Simulation summary

Q: What does LDA give for Mo3VS2Te6 (Pmm2) (remark: doubtful)?
A: The DOS within ~0.4 eV of E_F is 0.346 states/eV per atom.

Q: What does r2SCAN give for Co4NiSi10 (Immm)?
A: The DOS within ~0.4 eV of E_F is 0.272 states/eV per atom.

Q: What does AM05 give for CoAgCu (P3m1)?
A: The DOS within ~0.4 eV of E_F is 0.869 states/eV per atom and the maximum local spin moment is 1.618 Bohr magnetons.

Q: What does LAK give for cubic BaMoO3?
A: The DOS within ~0.4 eV of E_F is 0.394 states/eV per atom.